Computed values

crystal & symmetry & case & method & remark & result \\
\hline
MoCl₅ adsorbed on the clean Mo(110) surface & - & non-dissociative adsorption, θ = 0.89 nm⁻² & rev-vdW-DF2 & at best metastable, as a reacted form is lower in r2SCAN+rVV10 & shortest bond from adsorbate Mo to surface Mo 2.57 Å \\
Ba-alloyed SrTiO₃ perovskite with 6 Ba on the Sr sublattice per 8 formula units & - & single SQS realization, lattice and atoms fully relaxed at zero pressure, Cm, axes apc ≤ bpc ≤ cpc & LDA & not checked against measurements & lattice constant a 3.920 Å; lattice constant b 3.926 Å; lattice constant c 3.926 Å; volume per formula unit 60.43 Å³; mean bond angle at the anions that join octahedra 175.0 degrees; largest deviation of a cell angle from 90° 0.1 degrees \\
zinc-blende GaP & F-43m & interstitial Ti & r2SCAN with HSE06 band edges & a lower state may be missing; less sure for a partly filled d or f shell; a charge may not be stable & transition level above valence band (0/-1) 2.23 eV; transition level below conduction band (0/-1) 0.03 eV \\
gaseous AsBr2⁻ & - & singlet, anion of: arsenic dibromide & r2SCAN-D4//ωB97X-D3(BJ) & a ground state's spin is unsure & electronic energy of the triplet relative to the singlet -0.12 eV \\
benzotriazole adsorbed on bare anatase TiO2(101) & - & non-dissociative adsorption, θ = 0.86 nm⁻² & r2SCAN+rVV10 & - & adsorption energy (negative if bound) -1.40 eV \\
dissociation of adsorbed HCHO into adsorbed CH₂ and O on F-precovered Ir(111) (13.6 F atoms per nm²) & - & surface cell area 1.03 nm² & optB88-vdW//rev-vdW-DF2 & the same calculation in rev-vdW-DF2 missed its lab check on clean surfaces' barriers; the barrier may be too high, as the path starts above the reactants' lowest state; any barrier to entering the layer is left out & energy of the transition state relative to the gas-phase reactant -0.19 eV \\
gas-phase ion-pair formation e⁻ + ZrF3(NMe2) → ZrF3⁺ + NMe2⁻ + e⁻ & - & - & PBE0-D3(BJ)//ωB97X-D3(BJ) & not checked against measurements & thermochemical threshold energy at 0 K 11.27 eV \\
amorphous InGaZnO₄ cooled from the melt at 270 K/ps & - & O atom (bonded to 1 In, 1 Ga and 2 Zn; 2.74 Å from the defect) at an O vacancy (charge 0; the missing O was bonded to 1 Ga and 2 Zn; nearest metals Ga at 1.5 Å, Zn at 1.7 Å, Zn at 1.9 Å, Ga at 2.7 Å and Ga at 2.7 Å) & LAK on r2SCAN geometries & such values missed their lab check; a learned potential made the glass; includes a lasting rearrangement of the glass & quadrupole coupling C_Q of ¹⁷O 2.96 MHz \\
the reaction Rh(cod)(Cp)* → Rh(cyclo[CH2CH2CHCHCH2CHCHCH])(Cp)* + H* on Rh(111) precovered with 1.3 (Cp) per nm² & - & 1.57 nm² cell, cod: 1,5-cyclooctadiene & rev-vdW-DF2 & this method missed its lab check on clean surfaces' barriers & activation barrier from the adsorbed reactant 0.71 eV; energy of the transition state less that on the clean surface, both relative to the gas 0.24 eV \\
the gas-phase dissociative ionization e⁻ + SnHBr → SnBr + H⁺ + 2 e⁻ & - & - & r2SCAN-D4//ωB97X-D3(BJ) & not checked against measurements & thermochemical threshold energy at 0 K 16.04 eV \\
a-GaZnO (Ga:Zn = 1:2) & - & Ga atom (bonded to 4 O; 3.72 Å from the defect) at an O vacancy (charge 0; the missing O was bonded to 2 Ga and 1 Zn; nearest metals Ga at 1.5 Å, Ga at 1.6 Å, Zn at 2.0 Å, Zn at 2.7 Å and Zn at 3.6 Å) & HSE06 on r2SCAN geometries & such values missed their lab check; a learned potential made the glass & quadrupole coupling C_Q of ⁷¹Ga 14.9 MHz \\
XeF₂ adsorbed on the hydrogen-terminated Si₀.₅Ge₀.₅(100) surface with a (2×1) dimer reconstruction and a single H on each dimer atom & - & non-dissociative adsorption, θ = 0.82 nm⁻² & r2SCAN+rVV10 & not checked against measurements; one random arrangement of the alloy; at best metastable, as a reacted form is lower in r2SCAN+rVV10 & adsorption energy (negative if bound) -0.33 eV \\
molybdenum–silver neutral-atom pair in isolation & - & lowest electronic state found, relative to the separated-atom limit & scalar-relativistic PBE0 & not checked against measurements & interaction energy (1.3 Å apart) 54.89 eV; interaction energy (1.4 Å apart) 36.49 eV; interaction energy (1.5 Å apart) 24.22 eV; interaction energy (1.6 Å apart) 15.86 eV; interaction energy (1.8 Å apart) 6.464 eV; interaction energy (2 Å apart) 2.061 eV \\
HF-induced splitting of Si(OSiH₃)(OH)₂-OSiH₃ (SiO₂ model cluster) at its Si–O bond under aqueous conditions & - & associative attack at 1 molar etchant, with 6 more water molecules included explicitly & PBE0-D3(BJ)/SMD//B3LYP-D4 & this method missed its lab check & Gibbs energy barrier at 25 °C (largest rise from the reactants or any minimum reached first) 61.7 kJ/mol; log10 of the Eyring rate per bond in s⁻¹ (25 °C, 1 mol/L of etchant) 2.0 \\
bare Co(0001) & - & ordered monolayer of the phosphonic acid C2H7O3P (R-PO(OH)2 → RPO3H* + ½ H2, R = ethyl) & optB88-vdW on rev-vdW-DF2 geometries & this kind of calculation missed its lab check & packing density with the lowest energy per molecule (out of 3.17, 3.81 and 4.76) 4.76 molecules/nm² \\
HfZrO₄ & #7 & hydrogen interstitial complexed with aluminum replacing hafnium (Hᵢ–Al_Hf), polar orthorhombic phase, Hf and Zr in alternate (001) planes, charge 0, atom: O with 1 H at 0.98 Å, 1 Al at 1.97 Å, 1 Hf at 2.42 Å and 1 Zr at 2.43 Å, 1.0 Å from the defect & r²SCAN & - & Bader charge of O (ground state) -1.45 e; change in the Bader charge of O (from the perfect crystal) -0.13 e \\
In-Ga-Zn oxide (amorphous, 1:3:6 metal atomic ratio) & - & O atom (bonded to 1 In and 2 Zn; 3.28 Å from the defect) at an O vacancy holding one H (charge +1; as H on metal; the missing O was bonded to 1 In, 2 Ga and 1 Zn; nearest metals Ga at 1.8 Å, Zn at 1.9 Å, In at 2.6 Å, Ga at 2.9 Å and Ga at 3.3 Å) & HSE06 on r2SCAN geometries & such values missed their lab check; a learned potential made the glass; includes a lasting rearrangement of the glass; the sign means little, as η is near 1 & quadrupole coupling C_Q of ¹⁷O -4.65 MHz \\
aqueous [WO(C6H4O2)(OH)2(H2O)] & - & distorted octahedral, singlet, ligand bound by 2 phenolic O; ligand, in any protonation state: catecholate & B3LYP-D4/C-PCM with no outer waters & - & bond length from W to the ligand's phenolic O 1.989 Å; bond length from W to oxo 1.718 Å; bond length from W to hydroxide 1.900 Å; bond length from W to water 2.397 Å \\
Ta & #229 & oxygen interstitial (Oᵢ), lowest-energy site, O coordinated by 6 Ta & r²SCAN & - & vibrational energy ħω of O in the fixed host (lowest of three modes) 41 meV; vibrational energy ħω of O in the fixed host (middle of three modes) 41 meV; vibrational energy ħω of O in the fixed host (highest of three modes) 84 meV \\
ZrO₂ in the tetragonal P42/nmc structure with Gd replacing 6.25% of the cations, charge-balanced by vacancies on 1.56% of the O sites & - & in-plane lattice fixed to the polar phase's (111) plane at -3% biaxial strain, most stable orientation of this phase, one Zr₃₀Gd₂O₆₃ special quasirandom structure & r2SCAN+rVV10 & the tetragonal cell is distorted, and is tetragonal only on average & density 6.140 g/cm³; effective polar phonon frequency 279 cm-1 \\
Ta₂AlC & #194 & tungsten diffusing by the vacancy mechanism, substituting for Al, as a complex with a vacant Al site & RPBE on r2SCAN geometries & the same calculation in r2SCAN missed its lab check & activation energy of diffusion at a fixed vacancy concentration 1.38 eV \\
gas-phase reaction CH2CHNH2 → CH2CHNH + H & - & - & a collision-limit estimate on r2SCAN-D4//PBE0-D3(BJ) with Lindemann falloff & not checked against measurements & log10 of an upper bound on the rate constant in s⁻¹ (300 °C, in 100 Pa of N2) -15.7 \\
model native CuO_x surface (Cu₂O(100), 5.6 bridge-bonded OH per nm²) relative to an amorphous SiO₂ surface (4.1 OH per nm²) & - & initial uptake of HfCl4 after the inhibitor (dimethylamino)trimethylsilane (100 Pa; a layer with a one-molecule gap in each cell wherever it stays), precursor partial pressure 10 Pa & transition-state theory on r2SCAN+rVV10 (no better than guessing on published processes) & this method missed its lab check on sticking probabilities; first steps on ideal surfaces, not a film's selectivity; one patch of a glass that a learned potential made; the slab has a lower form; this approach missed its lab check on selectivity; uptake on SiO2 may be too high & log10 of the uptake rate on oxidised Cu over that on SiO2 (150 °C) 1.5; log10 of the uptake rate on oxidised Cu over that on SiO2 (250 °C) 2.0 \\
a 6-atom Ti cluster on bare α-Al2O3(0001) & - & lowest flat-lying form & r2SCAN+rVV10 & the flat form isn't level & shortest Ti-Ti distance within the cluster 2.52 Å; shortest distance to a surface O atom 2.08 Å; net Bader charge on the cluster 4.71 e; net Hirshfeld spin moment on the cluster 2.1 μB; adhesion energy against the free cluster frozen in this shape (positive if bound) 15.62 eV \\
gaseous Ru(allyl) & - & name: (allyl)ruthenium & ωB97X-D3(BJ) & - & zero-point energy 1.905 eV \\
amorphous phase of La₂Si₂O₇ & - & reaction Si-O + H2O → Si-OH + H-O of one molecule with one Si-O bond, one typical bond, r(Si–O) = 1.6 Å, CN(attacked Si) = 4 O, CN(leaving O) = 1 Si + 2 La, θ at O = 124°, 134° relative to the bond & PBE0-D3(BJ) on r2SCAN+rVV10 geometries & a learned potential made the glass; the highest of 3 saddles; a higher saddle may lie on the way & calculated gap of the cell at Γ (at the transition state) 7.09 eV \\
Si & #227 & Sb_Si at the extrinsic Frank partial, Burgers vector 1/3⟨111⟩, line along ⟨110⟩, fault plane (111), core structure: 5/7 ring, with every atom fourfold, one defect per 15.4 Å of line & r²SCAN & this method missed its lab check & binding energy to the dislocation (positive if they attract, Fermi level 0.16 eV above the valence band) 0.50 eV; binding energy to the dislocation (positive if they attract, Fermi level 0.42 eV above the valence band) 0.50 eV \\
Ga₂O₃ (amorphous) & - & O atom (of a hydroxyl; neighbours Ga at 1.95 Å (which has 5 O), Ga at 1.96 Å (5 O); H at 0.975 Å; 0.98 Å from the defect) at interstitial H (charge +1; as a hydroxyl; nearest metals Ga at 2.3 Å, Ga at 2.4 Å, Ga at 2.5 Å, Ga at 2.7 Å and Ga at 3.1 Å), broadening = 1 eV, energy calibrated to expt. ZnO peak & LAK with a full core hole on r2SCAN geometries & such values missed their lab check; a learned potential made the glass & onset of the O K-edge absorption (where the cross-section reaches 0.25 Mb) 534.25 eV; centroid of the O K-edge absorption (over 528 to 548 eV) 539.77 eV; peak energy of the O K-edge absorption (1st of 2 peaks) 536.1 eV; peak energy of the O K-edge absorption (2nd of 2 peaks) 539.2 eV \\
wurtzite AlN with B on 8.33% of the cation sites and La on 8.33% of the cation sites & - & stress-free, one quasi-random Al40B4La4N48 cell, single domain & r²SCAN & not checked against measurements & elastic constant C11 305 GPa; elastic constant C12 118 GPa; elastic constant C13 115 GPa; elastic constant C33 322 GPa; elastic constant C44 95 GPa \\
initially bare Cu(111), after adsorbing 4.6 S per nm² & - & 0.66 nm² cell & r2SCAN+rVV10 & this method missed its lab check on level shifts & work function 5.65 eV; change in work function from the unmodified surface 0.70 eV \\
In-Ga-Zn oxide (amorphous, 3:1:2 metal atomic ratio) & - & In atom (bonded to 5 O; 3.99 Å from the defect) at an O vacancy holding one H (charge +1; as H on metal; the missing O was bonded to 1 In, 1 Ga and 2 Zn; nearest metals Zn at 2.0 Å, Zn at 2.0 Å, In at 2.5 Å, Ga at 2.9 Å and Ga at 3.2 Å) & HSE06 on r2SCAN geometries & such values missed their lab check, which had only other elements; a learned potential made the glass & quadrupole coupling C_Q of ¹¹⁵In 191 MHz \\
reaction cyclo[CCCHCHCHCH]* → cyclo[CCCCHCHCH]* + H* on Al-terminated Al₃Ti(110) & - & - & RPBE//rev-vdW-DF2 & not checked against measurements & reaction energy (each species adsorbed separately) 0.68 eV \\